[optB88-vdW//rev-vdW-DF2] reaction Mo(CH2CHCH2)Cp(CO)2(g) + 1/8 (CH3)3CNH2(g) → Mo(s) + 11/4 CH3CCH(g) + 1/8 CH3CN(g) + 2 CO(g) (remark: this method missed its lab check, putting depositions too far uphill): electronic reaction energy = 6.25 eV, reaction free energy with each gas at 1 bar (200 °C) = 2.84 eV, reaction free energy with each gas at 1 bar (300 °C) = 2.20 eV, reaction free energy with each gas at 1 bar (400 °C) = 1.57 eV